First-principles data

With PBEsol, we obtain for Ca$_5$PtSi$_2$ [I4/mcm] a density of 3.84 g/cm³, an energy above competing phases of 81 meV/atom and a states at Fermi level of 0.28 per eV per atom.
Calculations on FeGaO3 [Cm] with r2SCAN+U yield a density of 5.32 g/cm³ and an energy above competing phases of 35 meV/atom. In the lab, FeGaO3 (orthorhombic, Pna21) shows a density of 5.53 g/cm³ (single crystal, X-ray density, Ga(2-x)Fe(x)O3 with x near 1, X-ray diffraction).
With r2SCAN, we obtain for HfV [R-3m] a density of 10.62 g/cm³, a cohesive energy of 5.49 eV/atom and a states at Fermi level of 1.193 per eV per atom.
Calculations on TlScTe2 [R-3m] with r2SCAN yield a density of 6.57 g/cm³, an energy above competing phases of -51 meV/atom and a cohesive energy of 3.75 eV/atom.
With r2SCAN+rVV10, we obtain for BiGa$_2$O$_5$ [P2$_1$/c] a density of 8.05 g/cm³, an energy above competing phases of 44 meV/atom and a cohesive energy of 4.60 eV/atom.
Calculations on ZrTi$_2$WN$_6$ [Pmm2] with r2SCAN yield a density of 7.52 g/cm³, a cohesive energy of 6.25 eV/atom and a states at Fermi level of 0.11 per eV per atom.
With r2SCAN+U, we obtain for BaNi$_2$TiO$_6$ [C2/m] a density of 5.89 g/cm³, an energy above competing phases of 40 meV/atom and a states at Fermi level of 0.12 per eV per atom.
With r2SCAN+rVV10, we obtain for TiRuTeO7 [P63mc] a density of 4.90 g/cm³, an energy above competing phases of 271 meV/atom and a cohesive energy of 4.93 eV/atom.